Simulation summary

Ag$_5$Cu$_4$ in No. 107; DFT (PBEsol) (remark: doubtful: it relaxed to a cell whose proportions differ from the given one's by over 8%); D(E) averaged from about 0.4 eV below to about 0.4 eV above E$_F$ 0.289 states/eV per atom
CaPdRhGe2 in I-4m2, neutral Ge vacancy, 25-atom cell; r2SCAN+SOC; D(E) averaged from about 0.4 eV below to about 0.4 eV above E$_F$ 0.501 states/eV per atom
La$_2$RhNi$_3$Si$_4$ in No. 115, neutral La interstitial, 30 atoms/cell; HSE06 hybrid DFT; D(E) averaged from about 0.4 eV below to about 0.4 eV above E$_F$ 0.345 states/eV per atom
Ta2Si in I4/mcm, Al substituting for Ta, 1 in 16; HISS; D(E) averaged from about 0.4 eV below to about 0.4 eV above E$_F$ 0.379 states/eV per atom